## MnPtCuZn in F-43m
DFT-r2SCAN results
density of states at the Fermi energy including spin-orbit interaction: 0.33 per eV per atom
spin-orbit-corrected cohesive energy E_coh: 3.82 eV/atom

## Sr3AsBrCl2 in P4/mmm
r2SCAN+rVV10 results
number of 3p electrons per chlorine atom in filled states: 5.8
occupied Cl 3p band center relative to the valence band maximum: -4.41 eV